With harmonic transition-state theory on r2SCAN+rVV10//rev-vdW-DF2, we obtain for the reaction Al(CH3)* → Al* + CH3* on Ru(10-15) (remark: the same calculation in rev-vdW-DF2 missed its lab check on barriers) a log10 of the rate constant of the forward reaction in s⁻¹ at 200 °C of 10.8, a log10 of the rate constant of the forward reaction in s⁻¹ at 300 °C of 10.9, a log10 of the rate constant of the forward reaction in s⁻¹ at 400 °C of 11.0 and a common logarithm of the rate constant of the back reaction in s⁻¹ per site, at 300 °C and unit coverages of 8.1.
Calculations on the reaction TiCl4* + SiH3* → TiCl3* + SiH3Cl* on Si-terminated TiSi(210) (axes b < c < a) with harmonic transition-state theory on RPBE//rev-vdW-DF2 yield a base-10 logarithm of the per-site forward rate constant in s⁻¹ at 200 °C and unit coverages of 4.5, a base-10 logarithm of the per-site forward rate constant in s⁻¹ at 300 °C and unit coverages of 6.0, a base-10 logarithm of the per-site forward rate constant in s⁻¹ at 400 °C and unit coverages of 7.0 and a common logarithm of the rate constant of the back reaction in s⁻¹ per site, at 300 °C and unit coverages of 6.1.
Calculations on H2O* + O* → 2 OH* on the Mo(110) surface with harmonic transition-state theory on optB88-vdW//rev-vdW-DF2 (remark: the same calculation in rev-vdW-DF2 missed its lab check on barriers; a lower minimum lies just before the saddle) yield a base-10 logarithm of the per-site forward rate constant in s⁻¹ at 200 °C and unit coverages of 10.1, a base-10 logarithm of the per-site forward rate constant in s⁻¹ at 300 °C and unit coverages of 10.3 and a base-10 logarithm of the per-site forward rate constant in s⁻¹ at 400 °C and unit coverages of 10.5.
Calculations on the reaction SiHCl2* → SiHCl* + Cl* on Ir(111) with harmonic transition-state theory on optB88-vdW//rev-vdW-DF2 (remark: the same calculation in rev-vdW-DF2 missed its lab check on barriers) yield a log10 of the rate constant of the forward reaction in s⁻¹ at 200 °C of 8.4, a log10 of the rate constant of the forward reaction in s⁻¹ at 300 °C of 9.1, a log10 of the rate constant of the forward reaction in s⁻¹ at 400 °C of 9.6 and a common logarithm of the rate constant of the back reaction in s⁻¹ per site, at 300 °C and unit coverages of 6.7.
With harmonic transition-state theory on RPBE//rev-vdW-DF2, we obtain for the reaction Hhfac* → hfac* + H* on Rh(111) (Hhfac: hexafluoroacetylacetone (enol), hfac: hexafluoroacetylacetonate) (remark: the reactant is unbound in this method, so this means little) a log10 of the rate constant of the forward reaction in s⁻¹ at 200 °C of 5.3, a log10 of the rate constant of the forward reaction in s⁻¹ at 300 °C of 6.7 and a log10 of the rate constant of the forward reaction in s⁻¹ at 400 °C of 7.8.
With harmonic transition-state theory on RPBE//rev-vdW-DF2, we obtain for the reaction CH3N* → CH3* + N* on Ru/Si-terminated CsCl-type RuSi(110) a log10 of the rate constant of the forward reaction in s⁻¹ at 200 °C of -6.4, a log10 of the rate constant of the forward reaction in s⁻¹ at 300 °C of -3.0, a log10 of the rate constant of the forward reaction in s⁻¹ at 400 °C of -0.5 and a common logarithm of the rate constant of the back reaction in s⁻¹ per site, at 300 °C and unit coverages of 2.1.
With harmonic transition-state theory on optB88-vdW//rev-vdW-DF2, we obtain for the fragmentation of adsorbed CHCHCH into C2H2 and CH adspecies on Si-terminated TaSi2(10-12) (remark: the same calculation in rev-vdW-DF2 missed its lab check on barriers; the surface itself rearranges) a log10 of the rate constant of the forward reaction in s⁻¹ at 200 °C of 4.5, a log10 of the rate constant of the forward reaction in s⁻¹ at 300 °C of 6.0, a log10 of the rate constant of the forward reaction in s⁻¹ at 400 °C of 7.1 and a common logarithm of the rate constant of the back reaction in s⁻¹ per site, at 300 °C and unit coverages of 7.1.
With harmonic transition-state theory on r2SCAN+rVV10//rev-vdW-DF2, we obtain for the reaction of adsorbed Al(CH3)3Cl with adsorbed Ti(CH3)Cl2 to give adsorbed Ti(CH3)2Cl2 and adsorbed Al(CH3)2Cl on Al-terminated γ-TiAl(110) (remark: the same calculation in rev-vdW-DF2 missed its lab check on barriers; the energy of spin polarization is rev-vdW-DF2's; the saddle is only one stage's, and another may be higher; DFT didn't follow the whole path; the slab's lower magnetic state isn't used) a base-10 logarithm of the per-site forward rate constant in s⁻¹ at 200 °C and unit coverages of 10.2, a base-10 logarithm of the per-site forward rate constant in s⁻¹ at 300 °C and unit coverages of 10.6 and a base-10 logarithm of the per-site forward rate constant in s⁻¹ at 400 °C and unit coverages of 10.9.
With harmonic transition-state theory on rev-vdW-DF2, we obtain for AlH3Cl(a) → AlH2Cl(a) + H(a) on the Al-terminated (001) face of θ-CuAl2 (remark: this method missed its lab check on barriers) a log10 of the rate constant of the forward reaction in s⁻¹ at 200 °C of 8.3, a log10 of the rate constant of the forward reaction in s⁻¹ at 300 °C of 9.3, a log10 of the rate constant of the forward reaction in s⁻¹ at 400 °C of 10.0 and a common logarithm of the rate constant of the back reaction in s⁻¹ per site, at 300 °C and unit coverages of 10.7.
Calculations on the reaction Si3H8* + Br* → SiH3SiH2SiH2* + HBr* on Si-terminated tetragonal MoSi2(112) with harmonic transition-state theory on RPBE//rev-vdW-DF2 yield a base-10 logarithm of the per-site forward rate constant in s⁻¹ at 200 °C and unit coverages of -3.4, a base-10 logarithm of the per-site forward rate constant in s⁻¹ at 300 °C and unit coverages of -0.7, a base-10 logarithm of the per-site forward rate constant in s⁻¹ at 400 °C and unit coverages of 1.2 and a common logarithm of the rate constant of the back reaction in s⁻¹ per site, at 300 °C and unit coverages of 4.9.
With harmonic transition-state theory on RPBE//rev-vdW-DF2, we obtain for the reaction CH2CHC* → CHCHC* + H* on Si-terminated Mo3Si(110) a log10 of the rate constant of the forward reaction in s⁻¹ at 200 °C of 4.5, a log10 of the rate constant of the forward reaction in s⁻¹ at 300 °C of 6.0, a log10 of the rate constant of the forward reaction in s⁻¹ at 400 °C of 7.0 and a common logarithm of the rate constant of the back reaction in s⁻¹ per site, at 300 °C and unit coverages of 7.8.